DFT results

## monoclinic Cl2 Cs1 (C2/m, no. 12)
HISS results
lowest optical phonon at the zone centre (negative if imaginary): 23.37 cm⁻¹

## spinel MgTi₂O₄, +1% uniaxial strain along [001]
GGA-PBEsol results
lowest optical phonon at the zone centre (negative if imaginary): 168.8 cm⁻¹

## Cs2TlInBr4 (P2/m)
PET-OMat-S (machine-learned potential) results
lowest optical phonon at the zone centre (negative if imaginary): 10.43 cm⁻¹

## RbTaSI4 (C2), on the lattice of RbTaSBr4
rVV10 results
lowest optical phonon at the zone centre (negative if imaginary): 50.82 cm⁻¹

## tetragonal Ag1 Be1 Cu1 Ge1 Se4 (I-4, no. 82)
GGA-PBEsol results
lowest optical phonon at the zone centre (negative if imaginary): 51.06 cm⁻¹

## tetragonal Al1 Mn1 Pb1 (I4mm, no. 107)
HSE results
remark: doubtful: it relaxed to a cell whose proportions differ from the given one's by over 8%
lowest optical phonon at the zone centre (negative if imaginary): 48.44 cm⁻¹

## tetragonal Co1 Mo2 Ta3 (P4/mmm, no. 123)
r²SCAN results
lowest optical phonon at the zone centre (negative if imaginary): 63.52 cm⁻¹

## monoclinic Ag2 O2 Pb1 (C2/c, no. 15), +1.2% biaxial strain in the (010) plane
r²SCAN results
lowest optical phonon at the zone centre (negative if imaginary): 40.22 cm⁻¹
mean electronic relative permittivity: 6.836
long-wavelength refractive index (mean over directions): 2.615

## monoclinic Cd1 Pb1 Se4 Sn2 (P2/m, no. 10)
MACE-MPA-0 (machine-learned potential) results
lowest optical phonon at the zone centre (negative if imaginary): 33.96 cm⁻¹

## cubic C1 Si1 Y3 (Pm-3m, no. 221), on the lattice of Sc3SiC
GGA-PBEsol results
lowest optical phonon at the zone centre (negative if imaginary): 137.2 cm⁻¹

## rhombohedral C4 Ta1 Ti7 (R3m, no. 160)
GGA-PBEsol results
lowest optical phonon at the zone centre (negative if imaginary): 161.4 cm⁻¹

## cubic Ga1 Ge1 Ru1 (F-43m, no. 216)
HISS results
lowest optical phonon at the zone centre (negative if imaginary): 179.9 cm⁻¹